Computed values

crystal; case; theory; remark; result
SiO2(101) (α-cristobalite, single SiOH: 4.9 nm⁻²); "Co atom (in C8H17CoN2; bonded to 2 N, and to 2 O of the surface) of the adsorbed product of the step O-H* + Co(iPr-amd)2 → O-Co(iPr-amd)* + HiPr-amd (iPr-amd = N,N'-diisopropylacetamidinato), adsorption density 0.61 nm⁻²"; PBEsol ΔSCF on r²SCAN+rVV10 geometries; "its lab check passed, but had no case like this; its calibration, in a metal, may not carry over; the product may have lower forms; less sure, as electrons probably drifted into a level that the hole pulls down; about the mean of a spin-split line; functionals disagree widely; less sure for a transition metal in a compound"; Co 2p3/2 BE (vs. E_vac of the adsorbate-free surface, one-point calibration to experiment) 785.62 eV
adsorbate-free Co(0001); "surface Co atom (bonded to H and 9 Co, and to Si of the adsorbate; 0.1 Å above the adsorbate-free surface's top heavy atom; one of 3 alike) beside the adsorbed product of the step SiH2* → SiH* + H* (earlier: SiH4 dissociates at its bond to H, then the fragment gives H to the face), adsorption density 1.19 nm⁻²"; r²SCAN ΔSCF on r²SCAN+rVV10 geometries; "its lab check passed, but had no case like this; its calibration, in a metal, may not carry over; the product may have lower forms; about the mean of a spin-split line"; Co 2p3/2 core-level binding energy relative to E_F (calibrated against one experimental peak) 778.42 eV
adsorbate-free Cu(111); "Co atom (bonded to 5 C, and to Cu of the surface; one of 2 alike) of intact adsorbed Co2(CO)8, adsorption density 1.14 nm⁻²"; RPBE ΔSCF on r²SCAN+rVV10 geometries; "its lab check passed, but had no case like this; its calibration, in a metal, may not carry over; at best metastable, as a reacted form is lower; less sure for a transition metal in a compound"; Co 2p3/2 core-level binding energy relative to E_F (calibrated against one experimental peak) 779.61 eV
fluorinated monoclinic HfO2(-111) surface (18.3 F/nm²); Co atom (bonded to 7 C) of intact adsorbed CoCp(CO)2, adsorption density 0.76 nm⁻²; r²SCAN ΔSCF on r²SCAN+rVV10 geometries; "its lab check passed, but had no case like this; the surface is metastable, as it has a lower form; its calibration, in a metal, may not carry over; a bond of the surface opens; less sure for a transition metal in a compound"; Co 2p3/2 BE (vs. E_vac of the adsorbate-free surface, one-point calibration to experiment) 786.90 eV
bare Al(111); "Co atom (in C11H10Co2O5; bonded to 4 C, and to 3 Al of the surface) of the adsorbed product of the step CCTBA → CO* + C11H10Co2O5* (CCTBA dissociates at its Co-C bond), coverage 0.91 per nm²"; RPBE ΔSCF on r²SCAN+rVV10 geometries; "its lab check passed, but had no case like this; its calibration, in a metal, may not carry over; the product may have lower forms; less sure for a transition metal in a compound"; Co 2p3/2 core-level binding energy relative to E_F (calibrated against one experimental peak) 779.73 eV